Na2SrP4O12 (P4/nbm) / HSE / calculated minimum direct band gap: 7.45 eV / calculated fundamental gap including spin–orbit effects: 7.45 eV
Fe₂H₃P₃O₉ (P6₃/m) / HSE / calculated minimum direct band gap: 4.21 eV
Cs3WF8 (I-42m) / HSE / calculated minimum direct band gap: 3.75 eV
Cs3LaF6 (C2/m) / r²SCAN / calculated minimum direct band gap: 6.55 eV
C₂₆H₃₀Cl₂F₂N₄O₂Pd (P1̄) / HSE / calculated minimum direct band gap: 3.92 eV / calculated fundamental gap including spin–orbit effects: 3.85 eV
PbCs₆Se₄ (P6₃mc) / r2SCAN+rVV10 / calculated minimum direct band gap: 1.89 eV / calculated fundamental gap including spin–orbit effects: 1.79 eV
RuBaO₄ (P2₁/c) / HSE / calculated minimum direct band gap: 2.50 eV
CoCs₄O₄ (I4̄2m) / HSE / calculated minimum direct band gap: 3.31 eV